Computed values

With HSE06 on r²SCAN geometries, we obtain for an O atom (bonded to 3 In and 1 Ga; 2.78 Å from the defect) at interstitial H (charge -1; as H on metal; nearest metals Zn at 1.7 Å, In at 1.9 Å, Zn at 2.6 Å, Ga at 2.8 Å and Ga at 3.0 Å) in non-crystalline InGaZnO₄ formed by cooling at 270 kelvin per picosecond (remark: such values missed their lab check; a learned potential made the glass; usually not the lowest form at this charge) a ¹⁷O quadrupolar coupling constant C_Q of -2.97 MHz.